Calculated properties

DFT-PBEsol gives ZnAu2Zr (P4/mmm, no. 123) a density of electronic states g(E) within roughly 0.2 eV on either side of the Fermi level of 0.585 states/eV per atom, a Fermi velocity averaged over the Fermi surface of 6.329 10⁵ m/s, an arithmetic mean of the Voigt and Reuss shear moduli of 38.55 GPa, a Young's modulus (Voigt–Reuss–Hill average) of 106.2 GPa, an elastic constant C11 of 156.4 GPa and an elastic constant C12 of 137.3 GPa.